| Formula | Space group | Method | Remark | Total magnetic moment per atom [μB per atom] |
|---|---|---|---|---|
| Cu2CdO4 | Fd-3m | r²SCAN | - | 0.57 |
| iron orthogermanate | Fd-3m | PBE | - | 1.14 |
| Ag₂NiCoF₆ | P2₁/c | PBE | - | 0.00 |
| cesium lead trichloride | I4/mcm | r²SCAN+rVV10 | - | 0.00 |
| HfGeF8 | P42/m | r²SCAN+rVV10 | - | 0.00 |
| Ce₂AsO₂ | P6₃/mmc | r²SCAN | - | 0.00 |
| Ca₂BiH | R-3m | r²SCAN | - | 0.00 |
| Fr₂PdBr₄ | P4₂/mnm | r²SCAN+rVV10 | - | 0.00 |
| RbRu2O5(OH) | Cm | r²SCAN+rVV10 | - | 0.00 |
| RbCuZnS₂ | I-4m2 | r²SCAN+rVV10 | - | 0.00 |
| ScFeInAl₄ | P4/mmm | r²SCAN | - | 0.00 |
| LiMnPO₄·6H₂O | R3 | r²SCAN+U+rVV10 | - | 0.00 |
| PdI5Cl | Ima2 | PBE | - | 0.00 |
| calcium carbonate | C2/c | r²SCAN | - | 0.00 |
| CaAuIn₂ | Cmcm | PBE | - | 0.00 |
| PtI2 | I41/a | r²SCAN+rVV10 | - | 0.00 |
| Lu₁₂Ni₅Pd₂ | Imm2 | r²SCAN | - | 0.18 |
| ZnSnP2 | Pmc21 | HSE06 | - | 0.00 |
| NaPdI3 | P2/m | r²SCAN+rVV10 | - | 0.00 |
| CsPd₃TlPb₄ | P3m1 | r²SCAN | - | 0.00 |
| NaRhO₂ | Fd-3m | r²SCAN | - | 0.00 |
| NdMnNiGe2 | P4/nmm | r²SCAN | 4f moments left out | 0.00 |
| thallium metaborate | R32 | r²SCAN | - | 0.00 |
| Li₃Y₂P₃ | R-3m | r²SCAN+rVV10 | - | 0.00 |